monoclinic CuMgCa<sub>3</sub> in P2<sub>1</sub>/m, #11
functional: r2SCAN
bulk resistivity times mean free path along the axis where the product is largest: 24.3 ×10⁻¹⁶ Ω m²

hexagonal Sn<sub>6</sub>Fe<sub>6</sub>Hf in P6/mmm, #191
functional: r2SCAN
bulk resistivity times mean free path along the axis where the product is largest: 91.0 ×10⁻¹⁶ Ω m²

tetragonal InAuTiHf in P4mm, #99
functional: r2SCAN
bulk resistivity times mean free path along the axis where the product is largest: 21.3 ×10⁻¹⁶ Ω m²
transport spin polarization P<sub>t</sub>: 9 %

monoclinic In<sub>5</sub>Mn<sub>2</sub>Nb<sub>4</sub> in P2/m, #10
functional: r2SCAN
bulk resistivity times mean free path along the axis where the product is largest: 102 ×10⁻¹⁶ Ω m²

Ba3Pd3Au2 in Cmcm
functional: r2SCAN
bulk resistivity times mean free path along the axis where the product is largest: 54.2 ×10⁻¹⁶ Ω m²

orthorhombic CuTi<sub>4</sub>O<sub>2</sub> in Cmcm, #63
functional: r2SCAN
bulk resistivity times mean free path along the axis where the product is largest: 18.6 ×10⁻¹⁶ Ω m²

monoclinic Ga<sub>3</sub>Zr<sub>4</sub>Y<sub>2</sub>N<sub>3</sub> in C2/c, #15
functional: r2SCAN
bulk resistivity times mean free path along the axis where the product is largest: 71.9 ×10⁻¹⁶ Ω m²

tetragonal Ga<sub>2</sub>Fe<sub>4</sub>Mn<sub>2</sub>C in P4/mmm, #123
functional: r2SCAN
bulk resistivity times mean free path along the axis where the product is largest: 13.7 ×10⁻¹⁶ Ω m²
transport spin polarization P<sub>t</sub>: 47 %

SrPd2Ag4 in I4/mmm
functional: r2SCAN
bulk resistivity times mean free path along the axis where the product is largest: 24.8 ×10⁻¹⁶ Ω m²

orthorhombic Fe<sub>2</sub>MnSc<sub>2</sub> in Pmmn, #59
functional: r2SCAN
bulk resistivity times mean free path along the axis where the product is largest: 45.9 ×10⁻¹⁶ Ω m²

tetragonal CuNbGe in I4/mmm, #139
functional: r2SCAN
bulk resistivity times mean free path along the axis where the product is largest: 38.4 ×10⁻¹⁶ Ω m²

tetragonal Mg<sub>12</sub>Ca in I4/mmm, #139
functional: r2SCAN
bulk resistivity times mean free path along the axis where the product is largest: 18.6 ×10⁻¹⁶ Ω m²

orthorhombic InNiZr in Pmma, #51
functional: r2SCAN
bulk resistivity times mean free path along the axis where the product is largest: 151 ×10⁻¹⁶ Ω m²

Y5Ir2Ag in I4/mcm
functional: r2SCAN
bulk resistivity times mean free path along the axis where the product is largest: 33.0 ×10⁻¹⁶ Ω m²

Sr3MgAu3 in C2/m
functional: r2SCAN
bulk resistivity times mean free path along the axis where the product is largest: 37.1 ×10⁻¹⁶ Ω m²

NiPtTe2 in P3m1
functional: r2SCAN+rVV10
bulk resistivity times mean free path along the axis where the product is largest: 24.3 ×10⁻¹⁶ Ω m²

Co3NiSi4 in R3
functional: r2SCAN
bulk resistivity times mean free path along the axis where the product is largest: 25.1 ×10⁻¹⁶ Ω m²

tetragonal Cu<sub>3</sub>PdSr<sub>2</sub>As<sub>4</sub> in P-4m2, #115
functional: r2SCAN
bulk resistivity times mean free path along the axis where the product is largest: 30.4 ×10⁻¹⁶ Ω m²

tetragonal Al<sub>4</sub>GaNi<sub>15</sub> in P4/mmm, #123
functional: r2SCAN
bulk resistivity times mean free path along the axis where the product is largest: 14.4 ×10⁻¹⁶ Ω m²
transport spin polarization P<sub>t</sub>: 4 %

monoclinic Pt<sub>13</sub>Y<sub>9</sub> in C2/m, #12
functional: r2SCAN
bulk resistivity times mean free path along the axis where the product is largest: 32.0 ×10⁻¹⁶ Ω m²

tetragonal Cu<sub>4</sub>Ni<sub>2</sub>Sc in I4/mmm, #139
functional: r2SCAN
bulk resistivity times mean free path along the axis where the product is largest: 20.3 ×10⁻¹⁶ Ω m²

orthorhombic ZnRh<sub>2</sub>V in Pmmm, #47
functional: r2SCAN
bulk resistivity times mean free path along the axis where the product is largest: 27.1 ×10⁻¹⁶ Ω m²

Mn6GaGe in P-6m2
functional: r2SCAN
bulk resistivity times mean free path along the axis where the product is largest: 19.4 ×10⁻¹⁶ Ω m²
transport spin polarization P<sub>t</sub>: -22 %

orthorhombic Al<sub>3</sub>Au<sub>4</sub>La<sub>2</sub> in Cmce, #64
functional: r2SCAN
bulk resistivity times mean free path along the axis where the product is largest: 27.1 ×10⁻¹⁶ Ω m²

hexagonal Al<sub>2</sub>Cu<sub>3</sub>Sc in P6<sub>3</sub>/mmc, #194
functional: r2SCAN
bulk resistivity times mean free path along the axis where the product is largest: 50.6 ×10⁻¹⁶ Ω m²

Sn3SeS3 in Cmcm
functional: r2SCAN+rVV10
bulk resistivity times mean free path along the axis where the product is largest: 46.4 ×10⁻¹⁶ Ω m²

monoclinic GaIrHf<sub>2</sub> in P2<sub>1</sub>/m, #11
functional: r2SCAN
bulk resistivity times mean free path along the axis where the product is largest: 47.0 ×10⁻¹⁶ Ω m²

monoclinic MgY<sub>8</sub>C<sub>4</sub> in C2/m, #12
functional: r2SCAN
bulk resistivity times mean free path along the axis where the product is largest: 106 ×10⁻¹⁶ Ω m²
transport spin polarization P<sub>t</sub>: 5 %

monoclinic SnPd<sub>8</sub>Si<sub>2</sub> in C2/m, #12
functional: r2SCAN
bulk resistivity times mean free path along the axis where the product is largest: 18.8 ×10⁻¹⁶ Ω m²

tetragonal IrZr<sub>4</sub> in I4/m, #87
functional: r2SCAN
bulk resistivity times mean free path along the axis where the product is largest: 15.4 ×10⁻¹⁶ Ω m²

Sc5Co4Zn in P4/mmm
functional: r2SCAN
bulk resistivity times mean free path along the axis where the product is largest: 134 ×10⁻¹⁶ Ω m²

orthorhombic WTi<sub>2</sub>Ge<sub>6</sub> in C222, #21
functional: r2SCAN
bulk resistivity times mean free path along the axis where the product is largest: 23.5 ×10⁻¹⁶ Ω m²